Mg3Zn12AlOF31 [Cm] by r2SCAN+rVV10 => bulk modulus 118 GPa
HfNbB2 [Cmcm] by r2SCAN => bulk modulus 212 GPa